Simulation summary

* ZnAlSbTe (Pmn21, no. 31): HSE computed least direct gap 2.22 eV
* CsK2AsO4 (I-42m, no. 121): HSE volume 20.5 Å³/atom